DFT results

ωB97M-V/C-PCM//B3LYP-D4 run on aqueous cleavage of the Ge-Ge bond of Ge(GeH3)(OH)2-GeH3 (a cluster model of germanium) by HF with acetic acid, 3 more waters included explicitly, 1 mol dm⁻³ etchant with its components already associated, proceeds associatively (remark: this method missed its lab check; the change with temperature is unreliable; ωB97M-V's barriers for Ge and SiGe are far above those from measured etch rates) finished: log10 of the Eyring rate constant per bond (s⁻¹) at 80 °C and 1 M preassociated etchant = -10.2
PBE0-D3(BJ)//ωB97X-D3(BJ) run on gaseous YI2(OH), name: hydroxodiiodoyttrium (remark: not checked against measurements) finished: vertical IP = 9.04 eV, adiabatic ionization energy (AIE) including structural rearrangement of the cation = 8.56 eV, EA_adiab = 1.31 eV